Computed values

Q: What does r2SCAN meta-GGA give for LaLuNb2S8 [No. 82]?
A: The density is 4.438 g/cm³, the mean distance to the nearest neighbour is 2.392 Å, the lattice constant a is 6.324 Å, the lattice constant c is 14.15 Å, the mean distance from La to its 8 nearest neighbours is 2.976 Å and the mean distance from Lu to its 8 nearest neighbours is 2.844 Å.

Task: estimate the r2SCAN meta-GGA result for ordered Mg0.5Cd0.25Zn0.25Se0.75S0.25 [No. 8].
Answer: density 4.109 g/cm³, mean distance to the nearest neighbour 2.448 Å, lattice constant a 8.299 Å, lattice constant b 8.317 Å, lattice constant c 7.114 Å and β of the conventional cell 125.4 °

Q: What does r2SCAN meta-GGA give for BeAg2GeTe3Se [No. 1]?
A: The density is 5.788 g/cm³, the mean distance to the nearest neighbour is 2.452 Å, the lattice constant a is 6.150 Å, the lattice constant b is 6.251 Å, the lattice constant c is 7.108 Å and the mean distance from the Ge site to its 4 nearest neighbours is 2.568 Å.

Q: What does r2SCAN meta-GGA give for Au5Ag [No. 123]?
A: The density is 17.30 g/cm³, the mean distance to the nearest neighbour is 2.898 Å, the lattice constant a is 2.898 Å, the lattice constant c is 12.49 Å and the mean distance from the Ag site to its 12 nearest neighbours is 2.905 Å.